First-principles data

We ran r2SCAN on a disordered solid solution of CoNiMnSn (#225) and found that its enthalpy of mixing is -23.1 meV/atom, its interaction parameter of mixing Ω_mix is -0.185 eV per shared site, its net spin magnetic moment per atom is 1.37 Bohr magnetons per atom, its ρ_calc is 8.90 g/cm3 and its excess volume relative to Vegard's law is 1.4 %.
We ran r2SCAN on a disordered solid solution of Ga0.75Al1.25O3 (#12) and found that its enthalpy of mixing is 5.3 meV/atom, its interaction parameter of mixing Ω_mix is 0.057 eV per shared site, its ρ_calc is 4.55 g/cm3 and its excess volume relative to Vegard's law is 0.0 %.